Computed values

Task: estimate the PBEsol on rescaled r²SCAN geometries result for S bound to the C vacancy in cubic TiC (space group Fm-3m, No. 225) (S next to 6 Ti) (remark: not checked against measurements; the lowest interstitial has a host atom off its site, which may take a high barrier to reach; in the undisturbed crystal it would dissolve less, bind to vacancies much more strongly and perhaps move faster).
Answer: Eb of interstitial S to the vacancy (no ZPE, Eb > 0 for attraction) 3.72 eV and trapping energy of interstitial sulfur at the vacancy (positive if trapping is favourable, including r2SCAN zero-point energy) 3.72 eV

Task: estimate the RPBE on rescaled r²SCAN geometries result for S bound to the N vacancy in tetragonal Ti2N (space group P4_2/mnm, No. 136) (S next to 6 Ti) (remark: not checked against measurements; the lowest interstitial has a host atom off its site, which may take a high barrier to reach; in the undisturbed crystal it would dissolve less, bind to vacancies more strongly and perhaps move faster).
Answer: Eb of interstitial S to the vacancy (no ZPE, Eb > 0 for attraction) 1.88 eV and trapping energy of interstitial sulfur at the vacancy (positive if trapping is favourable, including r2SCAN zero-point energy) 1.88 eV

Task: estimate the r²SCAN result for S bound to the Ti vacancy in tetragonal TiAl3 (space group I4/mmm, No. 139) (S next to 3 Ti and 9 Al, one Al atom moved from its own site to a site of Ti) (remark: not checked against measurements).
Answer: Eb of interstitial S to the vacancy (no ZPE, Eb > 0 for attraction) 2.60 eV and E_bind(S_i–vacancy) incl. ZPE (attraction positive) 2.63 eV

Q: What does RPBE on rescaled r²SCAN geometries give for S bound to the Si vacancy in cubic Mo3Si (space group Pm-3n, No. 223) (S next to 12 Mo) (remark: not checked against measurements)?
A: The Eb of interstitial S to the vacancy (no ZPE, Eb > 0 for attraction) is 6.29 eV and the trapping energy of interstitial sulfur at the vacancy (positive if trapping is favourable, including r2SCAN zero-point energy) is 6.33 eV.